Calculations on the tetragonal P42/nmc phase of HfO<sub>2</sub> with La (6.25% of cation sites) and Sc (6.25% of cation sites), charge-balanced by vacancies on 3.12% of the O sublattice (fully relaxed, single Hf<sub>28</sub>La<sub>2</sub>Sc<sub>2</sub>O<sub>62</sub> SQS) with r2SCAN+rVV10 (remark: the tetragonal cell is distorted, and is tetragonal only on average) yield a density (ρ) of 9.880 g/cm³ and an effective frequency of the polar phonons of 226 cm^-1.
With r2SCAN+rVV10, we obtain for wurtzite GaN with substitutional Ca on 12.5% of cations, charge-compensated by N vacancies on 4.17% of the N sublattice (fully relaxed, single Ga<sub>42</sub>Ca<sub>6</sub>N<sub>46</sub> SQS) a density (ρ) of 5.561 g/cm³.
With r2SCAN+rVV10, we obtain for polar orthorhombic (Pca21) Hf0.5Zr0.5O2 with Ti on 6.25% of the cation sites ((001) film at -1% biaxial strain, one quasi-random Hf15Zr15Ti2O64 cell) a density (ρ) of 8.185 g/cm³ and an effective frequency of the polar phonons of 310 cm^-1.
With DFT-PBEsol, we obtain for randomly distributed C interstitials in cubic RhAl (Pm-3m, no. 221) (2.8 defects per 100 lattice sites) (remark: a cell changed shape, which a film might not allow) a D<sub>calc</sub> of 8.06 g/cm³ and a volume change relative to the perfect crystal with the same number of lattice sites (uncertainty at least 0.5 percentage points) of 2.6 %.